Simulation summary

Ti4Ga2Sn5Ge in Cm
functional: MACE-MPA-0 (machine-learned potential)
bulk modulus B: 101 GPa

Ag2Al2STe3 in C2
functional: r2SCAN meta-GGA
bulk modulus B: 50 GPa

ordered W0.375Mo0.625 in Pmm2
functional: DFT (PBEsol)
bulk modulus B: 296 GPa

Li14MnCuO9 in P3
functional: PET-OMat-S (machine-learned potential)
bulk modulus B: 78 GPa